Calculated properties

- H-covered Ge(001)-2×1, reaction Ga(CH3)3(g) + H* → Ga(CH3)2* + CH4(g) (exchange with a surface group; the two bonds swap partners) at a surface Ge atom, 2.56 nm² cell: r2SCAN+rVV10 length of the new Ga-Ge bond in the product 2.43 Å